Calculated properties

[SevenNet-l3i5 (machine-learned potential)] bcc Ta, Ba substitutional, 1 in 32: substitution energy = 5.27 eV
[v2-sregTM] YbCuBi (space group P63mc), (10-10) surface, 11.9 Å film: work function = 4.12 eV
[HSE12s] L12 Ir₃V, (3 1 1) facet, 4.6 Å film: density of states within about 0.2 eV of the Fermi level = 0.750 states/eV per atom
[DFT (PBEsol)] tetragonal W₆NbTa (space group P4/mmm), Hf substituting for Ta, 1 in 4: substitution energy = 0.42 eV